DFT results

compound; space group; functional; remark; result
cubic Ca3PN; Pm-3m; GW (G0W0@r²SCAN); -; "calculated direct gap Eg^dir 2.07 eV; Z(VBM) 0.74; CBM quasiparticle weight Z 0.78"
monoclinic BaPdF5; C2/c; DFT-HSE06; -; calculated direct gap Eg^dir 3.00 eV
Cu2C2N3H2Br2; C2/c; DFT-HSE06; -; calculated direct gap Eg^dir 1.71 eV
Sr2Zn3As2O2; I4/mmm; DFT-HSE06; -; "calculated direct gap Eg^dir 1.56 eV; calculated band gap with SOC 1.40 eV"
tetragonal SrLa2Te4; I-42d; DFT-HSE06; -; "calculated direct gap Eg^dir 1.91 eV; calculated band gap with SOC 1.60 eV; calculated spin-orbit-corrected direct band-gap energy 1.60 eV"
monoclinic Sc(ClO4)2(OH)·H2O; P2_1/c; r²SCAN+rVV10; -; calculated direct gap Eg^dir 5.05 eV
trigonal TmAgTe2; P-3m1; DFT-HSE06; 4f levels left out; "calculated direct gap Eg^dir 1.89 eV; calculated band gap with SOC 0.91 eV; calculated spin-orbit-corrected direct band-gap energy 1.72 eV"
monoclinic C10H8Br4Cu2S8; P2_1/c; DFT-HSE06; -; "calculated direct gap Eg^dir 0.29 eV; calculated band gap with SOC 0.28 eV; calculated spin-orbit-corrected direct band-gap energy 0.28 eV"